{"compound": "rhombohedral NbTi2Hf2N5", "space_group": "No. 166", "system": "+2.4% biaxial strain in the (0001) plane", "method": "LDA", "DOS within ~0.2 eV of E_F [states/eV per atom]": 0.374}
{"compound": "tetragonal ZnSnPbSe3", "space_group": "No. 107", "system": "at 1 GPa", "method": "r2SCAN+rVV10", "remark": "doubtful: the average over energy may be far from the value at the Fermi level itself, and can even change the other way", "DOS within ~0.2 eV of E_F [states/eV per atom]": 0.098}
{"compound": "tetragonal BiMg5Ga2", "space_group": "No. 139", "system": "-0.8% biaxial strain in the (001) plane", "method": "HSE06", "DOS within ~0.2 eV of E_F [states/eV per atom]": 0.395}
{"compound": "tetragonal Cu3Lu2Y", "space_group": "No. 123", "method": "mBEEF", "DOS within ~0.2 eV of E_F [states/eV per atom]": 0.488}
{"compound": "trigonal Ga2Al2N3As", "space_group": "No. 156", "system": "-3.6% uniaxial strain along [0001]", "method": "r2SCAN", "DOS within ~0.2 eV of E_F [states/eV per atom]": 0.065, "strain-induced change in total energy [meV atom⁻¹]": 12.91, "longitudinal stress in uniaxial tension (+) or compression (−) [GPa]": -8.527}
{"compound": "RuNb3", "space_group": "P21/m", "system": "on the lattice of RuMo3", "method": "r2SCAN+rVV10", "DOS within ~0.2 eV of E_F [states/eV per atom]": 1.034}
{"compound": "W6TeS3", "space_group": "Amm2", "method": "rev-vdW-DF2", "DOS within ~0.2 eV of E_F [states/eV per atom]": 0.699}
{"compound": "tetragonal Zn4Lu", "space_group": "No. 139", "method": "HSE03", "DOS within ~0.2 eV of E_F [states/eV per atom]": 0.245}
{"compound": "trigonal SnAg2P2", "space_group": "No. 164", "method": "AM05", "DOS within ~0.2 eV of E_F [states/eV per atom]": 0.412}
{"compound": "delafossite CoPdO2", "method": "HSE06", "DOS within ~0.2 eV of E_F [states/eV per atom]": 0.075}
{"compound": "rhombohedral Pt2Se3", "space_group": "No. 166", "method": "r2SCAN+rVV10", "DOS within ~0.2 eV of E_F [states/eV per atom]": 0.241}
{"compound": "UCoGa5", "space_group": "P4/mmm", "method": "WC", "DOS within ~0.2 eV of E_F [states/eV per atom]": 0.659}
{"compound": "Cr4Zn2CN", "space_group": "P-3m1", "method": "WC", "DOS within ~0.2 eV of E_F [states/eV per atom]": 0.798}
{"compound": "tetragonal Al2Ir3Ta", "space_group": "No. 123", "method": "TASK", "DOS within ~0.2 eV of E_F [states/eV per atom]": 0.240}
{"compound": "Sc2TaFe2", "space_group": "Cmmm", "method": "r2SCAN+rVV10", "DOS within ~0.2 eV of E_F [states/eV per atom]": 0.522}
{"compound": "La3Cu2Sn4", "space_group": "C2/m", "system": "+1% biaxial strain in the (100) plane", "method": "HSE06", "DOS within ~0.2 eV of E_F [states/eV per atom]": 0.307, "strain-induced change in total energy [meV atom⁻¹]": 2.545, "half-trace of the in-plane stress tensor (compression negative) [GPa]": 1.501}